First-principles data

Formula & Symmetry & System & Functional & Remark & Result \\
\hline
a-SiO2 (4.1 OH/nm²) & - & reaction O-H* + SiH(NMe2)3 → O-Si(NMe2)3* + H2 (SiH(NMe2)3 = tris(dimethylamino)silane), in-plane cell area 1.45 nm², pressure of the gas 10 Pa & transition-state theory on ωB97M-V//r2SCAN+rVV10 & r2SCAN+rVV10 missed its lab check on sticking probabilities; one patch of a glass that a learned potential made; the slab has a lower form; with estimated vibrations & log10 of the net rate per site in s⁻¹, ignoring competing reactions (150 °C) -8.8; log10 of the net rate per site in s⁻¹, ignoring competing reactions (250 °C) -7.8; log10 of the net rate per site in s⁻¹, ignoring competing reactions (350 °C) -7.1; log10 of the net rate per site in s⁻¹, ignoring competing reactions (450 °C) -6.6 \\
adsorbate-free Mo (110) facet & - & C atom (in C4F4; bonded to C and F, and to 3 Mo of the surface) of reacted hexafluorobutadiene (split into C4F4 (on Mo) and 2 × F (on Mo)), areal coverage of 0.89 per square nanometer & r2SCAN ΔSCF on r2SCAN+rVV10 geometries & not checked against measurements; other products may be lower & core-level C 1s binding-energy shift (relative to C bonded to 2 F and C in gaseous C4F6, after adding the adsorbate-free surface's work function) -6.18 eV; initial-state part of the C 1s shift (relative to C bonded to 2 F and C in gaseous C4F6, after adding the adsorbate-free surface's work function) -2.60 eV; final-state (screening) part of the C 1s shift (relative to C bonded to 2 F and C in gaseous C4F6, after adding the adsorbate-free surface's work function) -3.58 eV \\
ZrO2 & P42/nmc & Ce on Zr's site & r2SCAN with HSE06 band edges & such peaks were too low in GaN; not checked against measurements & emission peak if radiative (hole capture at charge -1) 3.06 eV \\
the reaction Ir(CH2CHCH2)(CO)3* → Ir(CH2CHCH)(CO)3* + H* on Al/Ir-terminated IrAl(110) & - & - & optB88-vdW//rev-vdW-DF2 & this method puts whole depositions too far uphill & reaction energy (each species adsorbed separately) 0.18 eV \\
atomic Cl adlayer on Cu(111) & - & lateral cell area: 0.9 nm² & rev-vdW-DF2 & at best metastable in rev-vdW-DF2; lies above a mixture of thinner and denser layers in rev-vdW-DF2 & work function (11.1 per nm²) 6.61 eV; mean Bader charge per adsorbate (11.1 per nm²) -0.40 e \\
gaseous GeCl & - & name: chlorogermylidyne radical & CCSD(T)//ωB97X-D3(BJ) & not checked against measurements & vertical ionization energy 7.49 eV; adiabatic ionization energy 7.37 eV; vertical electron affinity 1.15 eV; adiabatic electron affinity 1.29 eV; anion vertical detachment energy 1.45 eV \\
otherwise clean AlN(11-20) & - & reaction NH2* → NH* + H* (decomposition of an adsorbed fragment; the group's H moves to a surface N atom that is three or more bonds from its site, and its N atom bonds to a surface Al atom that is two bonds from its site) at two bonded surface atoms (Al-NH2 and N-H), lateral cell size 1.07 nm² & HSE06-D3(BJ)//r2SCAN+rVV10 & not checked against measurements & reaction energy 1.61 eV \\
a-InGaZnO4 (6.9 OH/nm²) & - & surface O atom (bonded to H, Zn and Ga; 0.5 Å below the adsorbate-free surface's top heavy atom) beside reacted hexafluoroacetylacetone (enol) (split into C5HF6O2 (on Ga) and H (on O)), areal coverage of 0.86 per square nanometer & r2SCAN on r2SCAN+rVV10 geometries & one small patch, and a learned potential made the glass; the surface is metastable, as it has a lower form; other products may be lower & Bader charge of O (ground state) -1.28 e; Bader charge of O (with the core hole, counting its charge) -0.79 e \\
gas-phase reaction In(CH3)3 + N2H4 → In(NH2NH)(CH3)2 + CH4 & - & - & transition-state theory with Eckart tunneling on CCSD(T)//ωB97X-D3(BJ) & the same calculation in ωB97M-V missed its lab check on rates; its basis overbinds saddles with such heavy atoms, so the barrier is probably too low & log10 of the rate constant in cm³ molecule⁻¹ s⁻¹ (100 °C, high-pressure limit) -22.6; log10 of the rate constant in cm³ molecule⁻¹ s⁻¹ (200 °C, high-pressure limit) -20.9; log10 of the rate constant in cm³ molecule⁻¹ s⁻¹ (300 °C, high-pressure limit) -19.7; log10 of the rate constant in cm³ molecule⁻¹ s⁻¹ (400 °C, high-pressure limit) -18.8 \\
a-Al2O3 (7.2 OH/nm²) & - & reaction [C2H2N3]H* + MoCl5 → [C2H2N3]MoCl4* + HCl at a full inhibitor layer of 1,2,4-triazole (bound by triazole + OH* → C2H2N3* + H2O; 2.7 per nm²), less one molecule per cell,, slab cell with a surface area of 1.11 nm² & r2SCAN+rVV10 & not checked against measurements; an unconfirmed saddle; one patch of a glass that a learned potential made; the slab has a lower form & transition-state energy (relative to the separated reactants) 1.33 eV; activation barrier (from the adsorbed state) 3.08 eV \\
cyclic CH(O)CHCHCHCHCH adsorbed on the Ru(0001) surface & - & - & optB88-vdW//rev-vdW-DF2 & the same calculation in rev-vdW-DF2 missed its lab check & formation energy (against H2O(g), CH4(g) and H2(g)) 4.71 eV \\
a free-standing (011) film of 6 cation layers cut from polar orthorhombic (Pca21) HfO2 & - & polar axis c, with 1 × (OH⁻ added on the positive face and H⁺ added on the negative face) per 37 Å² cell & r2SCAN+rVV10 & not checked against measurements; sensitive to the arrangement of H & vacuum level at the polarization's positive face minus that at its negative face 1.18 eV; change in ionisation energy from the bare film (from the bulk band edge, mean of both faces) 0.19 eV \\
Mg_Zn defect near the interface between amorphous HfO2 and the amorphous InGaZn4O7 beneath it & - & d_int = 2.3 Å (in a-InGaZn4O7, from interface #1) & HISS & one site in one model; shallow levels aren't counted & stable charge across the gap of amorphous InGaZn4O7 0.00 e \\
thermal (plasma-free) ALD of Ir on Ir(111), Ir(acac)(CO)2 + HCOOH chemistry & - & doses: 10 Pa for 2 s then 100 Pa for 10 s, with 5 s purges, acac: acetylacetonate & a mean-field microkinetic model on optB88-vdW//rev-vdW-DF2 (worse than guessing on published processes) & this model missed its lab check; the model has no sink for the precursor's carbon, so any that stays limits growth & lowest temperature of the ALD window (scanned from 50 to 400 °C) 325 °C \\
isolated neutral N–Ba atom pair & - & lowest-energy state found, ratio of the interatomic potential to the unscreened nuclear repulsion & scalar-relativistic r2SCAN & not checked against measurements & screening function (1.1 Å apart) 0.00736; screening function (1.2 Å apart) 0.00450; screening function (1.3 Å apart) 0.00255; screening function (1.4 Å apart) 0.00124; screening function (1.5 Å apart) 0.000366; screening function (1.6 Å apart) -0.000218 \\
amorphous form of In2O3 & - & In atom (bonded to 5 O; 3.67 Å from the defect) at an O vacancy (charge +2; the missing O was bonded to 4 In; nearest metals In at 2.2 Å, In at 2.5 Å, In at 2.9 Å, In at 3.0 Å and In at 3.6 Å) & DFT-r2SCAN & such values missed their lab check, which had only other elements; a learned potential made the glass & quadrupole coupling C_Q of ¹¹⁵In -139 MHz; field-gradient asymmetry η 0.45 \\
gaseous Ru(EtCp)Et(CO) & - & name: carbonyl(ethyl)(ethylcyclopentadienyl)ruthenium & binary-encounter-Bethe (BEB) theory on Hartree-Fock orbitals with an ωB97M-V threshold & not checked against measurements; Hartree-Fock's electronic state may differ from DFT's & electron-impact ionization rate coefficient (Maxwellian electrons, kT = 2 eV) 1.1e-15 m³/s; electron-impact ionization rate coefficient (Maxwellian electrons, kT = 3 eV) 7.2e-15 m³/s; electron-impact ionization rate coefficient (Maxwellian electrons, kT = 5 eV) 4e-14 m³/s; electron-impact ionization rate coefficient (Maxwellian electrons, kT = 10 eV) 2e-13 m³/s \\
AlMe2(OiPr) adsorbed on Si0.5Ge0.5(100), with OH on each dimer's Si and H on its Ge, on alternate sides of the row & - & coverage 0.82 per nm², reacted: AlC5H14O2 (with OH from the surface, on Si) & HSE06-D3//r2SCAN+rVV10 & not checked against measurements; one random arrangement of the alloy; counts from the monomer, though the vapour can be largely dimers; other products may be lower & reactive adsorption energy from the gas (negative if exothermic) -1.61 eV \\
H-covered Si(001)-2×1 & - & reaction H* + H* → H2(g) (recombinative desorption) with one atom from each of two neighbouring top atoms that aren't dimerised (SiH-H and SiH-H), 2.36 nm² cell & transition-state theory on r2SCAN+rVV10 & this method missed its lab check on barriers; a lower path may exist & log10 of the rate constant of crossing the barrier in s⁻¹ (400 °C) -6.4; log10 of the rate constant of crossing the barrier in s⁻¹ (600 °C) -1.9; log10 of the rate constant of crossing the barrier in s⁻¹ (800 °C) 1.0; log10 of the rate constant of crossing the barrier in s⁻¹ (1000 °C) 3.0 \\
3C-SiC & F-43m & Sb on C's site, charge +1, no free-carrier scattering, 1e20 defects/cm³ & PBEsol (partly with r2SCAN force constants) + T-matrix and Boltzmann transport & the same calculation in r2SCAN missed its lab check on dopants that give free carriers; the defect's scattering is probably a little low; may not be converged in the phonon mesh & lattice thermal conductivity at 300 K (free paths limited by boundaries to 20 nm) 28.0 W/(m K); lattice thermal conductivity at 300 K (free paths limited by boundaries to 100 nm) 58.7 W/(m K); lattice thermal conductivity at 300 K (free paths limited by boundaries to 1000 nm) 90.6 W/(m K) \\
an isolated pair of neutral S and Se atoms & - & lowest electronic state found, spin-unrestricted & scalar-relativistic r2SCAN & - & net number of unpaired spins (1.1 Å apart) 2; net number of unpaired spins (1.2 Å apart) 2; net number of unpaired spins (1.3 Å apart) 2; net number of unpaired spins (1.4 Å apart) 2; net number of unpaired spins (1.5 Å apart) 2; net number of unpaired spins (1.6 Å apart) 2 \\
gaseous CoCl2 & - & 10 Pa in 100 Pa N2 & unimolecular rate theory on ωB97M-V//PBE0-D3(BJ) & this method missed its lab check on main-group rates; faster routes may be missing & log10 of an upper bound on the total one-step unimolecular decomposition rate in s⁻¹ (100 °C) -48.6; log10 of an upper bound on the total one-step unimolecular decomposition rate in s⁻¹ (200 °C) -34.8; log10 of an upper bound on the total one-step unimolecular decomposition rate in s⁻¹ (300 °C) -26.0; log10 of an upper bound on the total one-step unimolecular decomposition rate in s⁻¹ (400 °C) -20.5 \\
interstitial hydrogen in amorphous indium gallium zinc oxide (In:Ga:Zn = 3:1:2) & - & sample-averaged & DFT-r2SCAN & a learned potential made the glass; not checked against measurements; the RPA puts such levels lower in energy & transition level below conduction band (+1/-1, between each charge's most stable site, counting only the hydride at -1) -1.20 eV \\
amorphous form of Ga2O3 & - & O atom (neighbours Ga at 1.89 Å (which has 5 O), Ga at 2.05 Å (5 O), Ga at 2.07 Å (4 O), Ga at 2.16 Å (5 O); 3.45 Å from the defect) at an O vacancy (charge +2; the missing O was bonded to 3 Ga; nearest metals Ga at 2.4 Å, Ga at 2.5 Å, Ga at 2.6 Å, Ga at 3.5 Å and Ga at 3.5 Å) & DFT-r2SCAN & not checked against measurements; a learned potential made the glass; includes a lasting rearrangement of the glass; without the cell's charged background, about 0.2 eV higher per unit of positive charge; with the core hole its sign may differ & initial-state O 1s binding-energy shift (relative to its element's mean in the defect-free film) 0.19 eV; initial-state O 1s binding-energy shift (relative to the same atom without the defect) 0.71 eV \\